Calculated properties

We ran MACE-MPA-0 (machine-learned potential) on Mg₄Co₂Zn₃Cd₃ (space group R3̄m) (superlattice with 1/1 periodicity) and found that its GH is 33.94 GPa, its Hill-averaged Young's modulus is 87.83 GPa, its C11 is 117.0 GPa, its C12 is 54.08 GPa, its C13 is 43.51 GPa and its C33 is 123.2 GPa.

When NiSi2 (space group Fm-3m) is calculated with SevenNet-0 (machine-learned potential), the GH is 22.49 GPa, the Hill-averaged Young's modulus is 64.24 GPa, the C11 is 167.4 GPa, the C12 is 139.5 GPa, the C44 is 30.95 GPa and the νH is 0.428.

When La2MgPb (space group Fm-3m) is calculated with DFT-PBEsol, the GH is 18.18 GPa, the Hill-averaged Young's modulus is 48.39 GPa, the C11 is 55.39 GPa, the C12 is 43.74 GPa, the C44 is 37.09 GPa and the max. Γ phonon freq. (computed cell) is 189.6 cm^-1.

We ran PET-OMat-S (machine-learned potential) on ZrTaV2Ge2 (space group P4mm) and found that its GH is 51.66 GPa, its Hill-averaged Young's modulus is 140.3 GPa, its C11 is 197.2 GPa, its C12 is 191.7 GPa, its C13 is 96.93 GPa and its C33 is 317.4 GPa.

We ran EAM (force field) on Co₂PtCu₃ (space group Amm2) and found that its GH is 54.37 GPa, its Hill-averaged Young's modulus is 146.7 GPa, its max. Γ phonon freq. (computed cell) is 292.3 cm^-1, its νH is 0.349, its longitudinal sound speed in the polycrystalline material is 4.437 km/s and its polycrystalline transverse sound velocity is 2.136 km/s.

We ran PET-OMat-S (machine-learned potential) on Nb2Mo5W5 (space group P2/c) (2 + 2 superlattice) and found that its GH is 110.2 GPa, its Hill-averaged Young's modulus is 289.1 GPa, its νH is 0.311, its longitudinal sound speed in the polycrystalline material is 5.469 km/s, its polycrystalline transverse sound velocity is 2.864 km/s and its θD from the mean sound velocity is 376.0 K.

When Ca2VO3 (space group P-3m1) is calculated with MACE-MPA-0 (machine-learned potential) (remark: not the ground state), the GH is 84.38 GPa, the Hill-averaged Young's modulus is 206.4 GPa, the C11 is 240.9 GPa, the C12 is 72.28 GPa, the C13 is 66.52 GPa and the C33 is 226.7 GPa.

When Mn₃Fe₃Co₂ (space group P2₁/m) (superlattice with 2/2 periodicity) is calculated with MEAM (force field), the GH is 37.62 GPa, the Hill-averaged Young's modulus is 105.2 GPa, the νH is 0.399, the longitudinal sound speed in the polycrystalline material is 5.287 km/s, the polycrystalline transverse sound velocity is 2.172 km/s and the θD from the mean sound velocity is 322.2 K.

We ran PET-OMat-S (machine-learned potential) on Rb2SrCaAsP (space group Pm) (2 + 2 superlattice) and found that its GH is 9.16 GPa, its Hill-averaged Young's modulus is 23.76 GPa, its νH is 0.297, its longitudinal sound speed in the polycrystalline material is 3.236 km/s, its polycrystalline transverse sound velocity is 1.739 km/s and its θD from the mean sound velocity is 173.5 K.

We ran PET-OMAD-S (machine-learned potential) on Hf₂CuPd (space group P4mm) (superlattice with 1/1 periodicity) and found that its GH is 57.07 GPa, its Hill-averaged Young's modulus is 150.0 GPa, its max. Γ phonon freq. (computed cell) is 168.2 cm^-1, its νH is 0.314, its longitudinal sound speed in the polycrystalline material is 4.047 km/s and its polycrystalline transverse sound velocity is 2.107 km/s.

When TaNbCo (space group P4/mbm) (1 + 1 superlattice) is calculated with PET-OMat-S (machine-learned potential), the GH is 63.15 GPa, the Hill-averaged Young's modulus is 171.8 GPa, the νH is 0.360, the longitudinal sound speed in the polycrystalline material is 4.949 km/s, the polycrystalline transverse sound velocity is 2.315 km/s and the θD from the mean sound velocity is 310.3 K.

When La₂Y₂PTeSe₂ (space group P2/m) (superlattice with 2/2 periodicity) is calculated with MACE-MPA-0 (machine-learned potential), the GH is 35.76 GPa, the Hill-averaged Young's modulus is 90.98 GPa, the νH is 0.272, the longitudinal sound speed in the polycrystalline material is 4.414 km/s, the polycrystalline transverse sound velocity is 2.470 km/s and the θD from the mean sound velocity is 271.7 K.